First-principles data

crystal; symmetry; functional; remark; ΔE_f [eV atom⁻¹]
TaMo2SiC4; P3m1, no. 156; optB86b-vdW; -; 0.11
Au2ZnSiTe4; I-42m, no. 121; HSE; -; -0.19
rhombohedral perovskite LaCuO3; -; HSE; -; -1.90
BiNbO4; Cmc21, no. 36; HSE; -; -2.12
ordered Mg0.25Hg0.25Zn0.5Se; P3m1, no. 156; GGA-PBEsol; -; -0.66
Sc3Si; P63/mmc, no. 194; HSE; -; -0.39
Au2Sn; I4/mmm, no. 139; HSE; doubtful: it includes the strain energy of another functional's geometry; -0.06
BaCaCuAl; R3m; SOGGA11; -; -0.26
TiTaC2; P4mm; LDA; doubtful: it includes the strain energy of another functional's geometry; -0.85
TaNbF8; Cmmm; HSE06+D3(BJ); -; -2.99
ScZrV2Sb2; I4mm; r²SCAN; -; -0.59
Hf6NiAl2; P-62m, no. 189; PET-OMat-S (machine-learned potential); -; -0.32
NaAgBr6; R-3, no. 148; PET-MAD-S 1.6 (machine-learned potential); -; -0.49
HfV2WN4; Pmm2; MS-B86bl; doubtful: it includes the strain energy of another functional's geometry; -0.85
LuAlO3; Imma, no. 74; PBEsol+D3; doubtful: it includes the strain energy of another functional's geometry; -3.37
AuIn2SnBi; P3m1; OFR2; -; -0.05
HgZn3S4; Cm; PET-OMAD-S (machine-learned potential); -; -0.65
TaCrC; P3m1, no. 156; MACE-MPA-0 (machine-learned potential); -; -0.30
CuAg4Sn; C2/m; r²SCAN; -; 0.08
ordered Ta0.5Nb0.5Mo; P4/mmm, no. 123; rSCAN; -; -0.17
ZrTa2Ru6In3; Cmmm, no. 65; r²SCAN; -; -0.45
Ba2Ag2SO3; Fmmm, no. 69; r²SCAN; -; -1.40
CdPb5Se6; C2/m; r²SCAN; -; -0.67
TiPtNi2; P4/mmm, no. 123; GGA-PBEsol; -; -0.68
Ga4AlP4As; I-4m2; r²SCAN; -; -0.55
Sc2AlO; P63/mmc, no. 194; r2SCAN+rVV10; -; -1.83
PbSn2Se2Te; P3m1, no. 156; optB86b-vdW; doubtful: it includes the strain energy of another functional's geometry; -0.45
In3Ga3Sb5P; Cm; r2SCAN+SOC; doubtful: it includes the strain energy of another functional's geometry; -0.21
ScFe2In; Fm-3m, no. 225; LDA; doubtful; -0.04
Hg2Zn3STe4; R3m; GGA-PBEsol; -; -0.30
CdTi2C; R3m, no. 160; r²SCAN; -; -0.65
Sr2ThS4; Cmmm, no. 65; SevenNet-l3i5 (machine-learned potential); -; -2.08